| formula | symmetry | case | theory | DOS near EF (about ±0.4 eV) [states/eV per atom] |
|---|---|---|---|---|
| ordered BaIn2.5Ga1.5 | C222 | - | DFT (PBEsol) | 0.302 |
| Ca3Mg7Zn4 | C2/m | substitutional cadmium impurity at the magnesium site (CdMg) (3-fold site), 1 in 21 | DFT (PBEsol) | 0.554 |
| La5Ir2Sb | Fmmm | neutral lanthanum vacancy (VLa) (3-fold site), 32-atom cell | r2SCAN+D3(BJ)-ATM | 0.861 |
| Ru2CoNi3Al6 | P3m1 | - | r2SCAN+rVV10 | 0.459 |
| Mg2RhBiO6 | R3 | neutral bismuth on the magnesium site (BiMg) (site 2 of 2), 40-atom cell | DFT (PBEsol) | 0.306 |
| Nb7AlB6 | C2 | middle pair | r2SCAN+D3(BJ) | 0.247 |
| Hf2CoNi | P4/mmm | substitutional titanium impurity at the hafnium site (TiHf), 1 in 16 | BEEF-vdW | 0.995 |
| Ti3As | I-4 | - | DFT (r2SCAN) | 0.785 |